Simulation summary

amorphous In-Ga-Zn oxide (In:Ga:Zn = 4:1:1), H atom (neighbours In at 1.84 Å (which has 5 O), In at 2.00 Å (5 O); nearest O at 2.66 and 2.83 Å) at an O vacancy holding one H (charge +1; as H on metal; the missing O was bonded to 3 In; nearest metals In at 2.1 Å, In at 2.2 Å, In at 2.9 Å, In at 3.7 Å and In at 3.7 Å) by HSE06 on r²SCAN geometries (remark: such values missed their lab check, which had only other elements; a learned potential made the glass; the sign means little, as η is near 1) => quadrupole coupling C_Q of ²H 0.039 MHz, field-gradient asymmetry η 0.90
indium zinc oxide (amorphous, 1 In per 2 Zn), H atom (of a hydroxyl; nearest O at 1.000 and 1.71 Å; its O has Zn at 1.96 Å (which has 4 O), Zn at 2.18 Å (5 O), In at 2.28 Å (6 O)) at interstitial H (charge -1; as a hydroxyl; nearest metals Zn at 2.5 Å, Zn at 2.7 Å, In at 2.8 Å, Zn at 2.8 Å and In at 3.1 Å) by HSE06 on r²SCAN geometries (remark: such values missed their lab check, which had only other elements; a learned potential made the glass; it may ionize in a larger cell; metals trap two of the electrons, and in HSE06 such forms are almost never as stable as charge +1; includes a lasting rearrangement of the glass) => quadrupole coupling C_Q of ²H 0.194 MHz, field-gradient asymmetry η 0.03
gallium zinc oxide (amorphous, 2 Ga per 1 Zn), H atom (neighbours Ga at 1.60 Å (which has 3 O), Zn at 1.82 Å (4 O); nearest O at 2.62 and 2.63 Å) at an O vacancy holding two H (charge 0; as two H on metals; the missing O was bonded to 2 Ga and 1 Zn; nearest metals Ga at 1.7 Å, Ga at 1.9 Å, Zn at 2.0 Å, Zn at 3.0 Å and Ga at 3.1 Å) by DFT-r2SCAN (remark: such values missed their lab check, which had only other elements; a learned potential made the glass) => quadrupole coupling C_Q of ²H 0.074 MHz, field-gradient asymmetry η 0.30
amorphous InGaZnO₄ generated with a cooling rate of 3 K/ps, H atom (of a hydroxyl; nearest O at 1.018 and 1.54 Å; its O has Ga at 1.89 Å (which has 4 O), Zn at 2.03 Å (4 O), Zn at 2.13 Å (5 O)) at interstitial H (charge +1; as a hydroxyl; nearest metals Ga at 2.2 Å, Zn at 2.4 Å, Zn at 2.4 Å, Zn at 2.5 Å and In at 2.7 Å) by DFT-r2SCAN (remark: such values missed their lab check, which had only other elements; a learned potential made the glass) => quadrupole coupling C_Q of ²H 0.150 MHz, field-gradient asymmetry η 0.12
a-In–Ga–Zn–O with cation ratio In:Ga:Zn = 2:1:3, H atom (neighbours In at 1.80 Å (which has 4 O), In at 2.27 Å (5 O); nearest O at 2.39 and 2.64 Å) at an O vacancy holding one H (charge -1; as H on metal; the missing O was bonded to 3 In and 1 Zn; nearest metals In at 2.0 Å, Zn at 2.4 Å, In at 2.4 Å, In at 2.5 Å and Zn at 2.9 Å) by LAK on r²SCAN geometries (remark: such values missed their lab check, which had only other elements; a learned potential made the glass; metals trap two of the electrons, and in HSE06 such forms are almost never as stable as charge +1; includes a lasting rearrangement of the glass) => quadrupole coupling C_Q of ²H 0.049 MHz, field-gradient asymmetry η 0.23
a-In–Ga–Zn–O with cation ratio In:Ga:Zn = 1:3:6, H atom (of a hydroxyl; nearest O at 1.022 and 1.51 Å; its O has Ga at 1.87 Å (which has 5 O), Zn at 2.05 Å (4 O)) at interstitial H (charge +1; as a hydroxyl; nearest metals Ga at 2.4 Å, Ga at 2.5 Å, Zn at 2.6 Å, Zn at 2.7 Å and Ga at 2.9 Å) by LAK on r²SCAN geometries (remark: such values missed their lab check, which had only other elements; a learned potential made the glass) => quadrupole coupling C_Q of ²H 0.142 MHz, field-gradient asymmetry η 0.10
a-In–Ga–Zn–O with cation ratio In:Ga:Zn = 5:1:6, H atom (neighbours Zn at 1.64 Å (which has 3 O), Zn at 1.74 Å (3 O); nearest O at 2.65 and 2.88 Å) at an O vacancy holding one H (charge +1; as H on metal; the missing O was bonded to 1 In and 2 Zn; nearest metals Zn at 1.9 Å, Zn at 2.0 Å, In at 2.3 Å, Zn at 2.8 Å and Zn at 3.1 Å) by HSE06 on r²SCAN geometries (remark: such values missed their lab check, which had only other elements; a learned potential made the glass; includes a lasting rearrangement of the glass) => quadrupole coupling C_Q of ²H 0.074 MHz, field-gradient asymmetry η 0.25
indium zinc oxide (amorphous, 5 In per 1 Zn), H atom (of a hydroxyl; nearest O at 0.973 and 2.26 Å; its O has Zn at 2.25 Å (which has 4 O), In at 2.25 Å (4 O), In at 2.40 Å (6 O)) at interstitial H (charge -1; as a hydroxyl; nearest metals Zn at 2.5 Å, Zn at 2.7 Å, In at 2.8 Å, In at 2.8 Å and In at 2.9 Å) by HSE06 on r²SCAN geometries (remark: such values missed their lab check, which had only other elements; a learned potential made the glass; it may ionize in a larger cell; metals trap two of the electrons, and in HSE06 such forms are almost never as stable as charge +1) => quadrupole coupling C_Q of ²H 0.285 MHz, field-gradient asymmetry η 0.03